* Cs2O8P2Ti (No. 62): DFT-HSE06 computed smallest valence-to-conduction band separation at the same k-point 5.66 eV, computed E_g (with SOC) 5.64 eV
* K3Sm2ErS6 (C2/m): DFT-HSE06 (remark: 4f levels left out) computed smallest valence-to-conduction band separation at the same k-point 3.56 eV
* KCrV2O7 (P2/c): r²SCAN+U computed smallest valence-to-conduction band separation at the same k-point 1.89 eV
* Cs2HfHo2Te6 (No. 12): DFT-HSE06 (remark: 4f levels left out) computed smallest valence-to-conduction band separation at the same k-point 2.04 eV, computed E_g (with SOC) 1.12 eV, computed smallest same-k valence-to-conduction gap with SOC 1.67 eV
* Na2Co5Mo4O16Cl4 (P-1): r²SCAN+U computed smallest valence-to-conduction band separation at the same k-point 2.80 eV
* LiAg2RhBr6 (R3): DFT-HSE06 computed smallest valence-to-conduction band separation at the same k-point 2.33 eV, computed E_g (with SOC) 2.26 eV
* GeO3RbTl (No. 2): DFT-r2SCAN computed smallest valence-to-conduction band separation at the same k-point 3.52 eV, computed E_g (with SOC) 3.09 eV
* C4H9CaCl2N3O11 (No. 2): DFT-HSE06 computed smallest valence-to-conduction band separation at the same k-point 4.95 eV, computed E_g (with SOC) 4.93 eV
* RbCdInF6 (Imma): DFT-r2SCAN computed smallest valence-to-conduction band separation at the same k-point 4.08 eV
* Rb2HgTcCl6 (C2/m): DFT-HSE06 computed smallest valence-to-conduction band separation at the same k-point 2.49 eV
* Ac2MgNbO6 (No. 14): DFT-r2SCAN computed smallest valence-to-conduction band separation at the same k-point 0.64 eV, computed E_g (with SOC) 0.57 eV
* RbLiAc2O4 (Cmcm): DFT-HSE06 computed smallest valence-to-conduction band separation at the same k-point 4.48 eV, computed E_g (with SOC) 4.09 eV, computed smallest same-k valence-to-conduction gap with SOC 4.38 eV
* O4TiZn2 (No. 12): DFT-HSE06 computed smallest valence-to-conduction band separation at the same k-point 4.06 eV, computed E_g (with SOC) 3.97 eV [experimental value: O4TiZn2 (cubic inverse spinel, Fd-3m): optical gap = 3.56 eV (direct Tauc plot, phase assigned within multiphase powder, diffuse reflectance Tauc plot)]
* As2GeNa2 (No. 72): DFT-HSE06 computed smallest valence-to-conduction band separation at the same k-point 1.31 eV, computed E_g (with SOC) 1.03 eV
* F4NaPd (No. 14): DFT-r2SCAN computed smallest valence-to-conduction band separation at the same k-point 1.06 eV
* GeP2Sr2 (No. 14): DFT-HSE06 computed smallest valence-to-conduction band separation at the same k-point 1.29 eV, computed E_g (with SOC) 1.02 eV
* Cl6K3V (No. 14): DFT-HSE06 computed smallest valence-to-conduction band separation at the same k-point 3.11 eV
* GeO7Y3 (No. 20): GW (G0W0 from r²SCAN) computed smallest valence-to-conduction band separation at the same k-point 1.68 eV, separation of the spin-resolved valence band edges E_v↑ and E_v↓ 0.12 eV, absolute energy difference between the majority- and minority-spin CBMs 4.29 eV, quasiparticle weight at the valence band maximum 0.72, quasi-particle pole strength at the conduction band bottom 0.67
* F8LiNaSc2 (No. 65): DFT-HSE06 computed smallest valence-to-conduction band separation at the same k-point 8.46 eV, computed E_g (with SOC) 8.46 eV
* O19Sr7W4 (No. 12): DFT-HSE06 computed smallest valence-to-conduction band separation at the same k-point 4.24 eV, computed E_g (with SOC) 4.19 eV, computed smallest same-k valence-to-conduction gap with SOC 4.20 eV
* Cl6MgNaSb (No. 163): DFT-HSE06 computed smallest valence-to-conduction band separation at the same k-point 4.35 eV, computed E_g (with SOC) 4.11 eV, computed smallest same-k valence-to-conduction gap with SOC 4.21 eV
* TbCu3Fe4O12 (Im-3): DFT-HSE06 (remark: 4f levels left out) computed smallest valence-to-conduction band separation at the same k-point 2.07 eV
* Eu2H4Pd (No. 62): DFT-HSE06 computed smallest valence-to-conduction band separation at the same k-point 1.86 eV
* K4S10U3 (No. 107): DFT-HSE06 computed smallest valence-to-conduction band separation at the same k-point 0.19 eV